Simulation summary

According to EAM (force field), the Ta-Au compound Ta4Au (I4/m, no. 87) (remark: doubtful: it relaxed to a cell whose proportions differ from the given one's by over 8%) has a bulk elastic modulus of 166 GPa.
According to evGW0@PBEsol, CKN5O2 (Cc, no. 9) has a theoretical Eg (direct) of 6.846 eV.
At the LDA (VWN) level, the silver aluminum bismuth oxide Ag2AlBiO4 (P2/m, no. 10) shows a theoretical Eg (direct) of 1.708 eV.
According to DFT-PBEsol, TaNb5P6 (Amm2) (-3% biaxial strain in the (100) plane) has a volume of 15.0 Å³ per atom.
At the DFT-PBEsol level, the zinc gadolinium oxide ZnGd3O (R-3m, no. 166) (on the lattice of MgGd3O) shows a bulk elastic modulus of 60 GPa.
At the DFT-PBEsol level, Cd2NiO3 (P-3m1) (spins up-up-down-down) shows an avg. NN distance rNN of 2.225 angstrom.
At the DFT-r2SCAN level, the Mo-Pt compound MoPt2 (Immm, no. 71) (+1% biaxial strain in the (010) plane) shows a maximum first-shell Mo–neighbour separation r_max of 2.829 angstrom and an out-of-plane strain normal to (010) of -1.012 %.
According to PET-MAD-S 1.6+D3(BJ) (machine-learned potential), Br3ClH2Sc2 (P3m1, no. 156) has a min. optical phonon freq. at Γ (imag. as negative) of 23.65 cm-1.